| formula | symmetry | method | result |
|---|---|---|---|
| bismuth telluroiodide (BiTeI) | Pnma, No. 62 | derived from perturbation theory for the dielectric response (r²SCAN) | refractive index for light polarised along the slowest principal axis 3.52; average transverse effective charge of bismuth 3.78 e |
| 2H-molybdenum diselenide | - | derived from perturbation theory for the dielectric response (r²SCAN) | refractive index for light polarised along the slowest principal axis 4.00; average transverse effective charge of molybdenum -1.34 e |
| BiInTe$_{3}$ | R3m, No. 160 | derived from perturbation theory for the dielectric response (r²SCAN) | refractive index for light polarised along the slowest principal axis 4.53; average transverse effective charge of indium 4.81 e |
| Tl$_{2}$CdSiTe$_{4}$ | I$\bar{4}$2m, No. 121 | derived from perturbation theory for the dielectric response (r²SCAN) | refractive index for light polarised along the slowest principal axis 3.30; average transverse effective charge of thallium 2.47 e |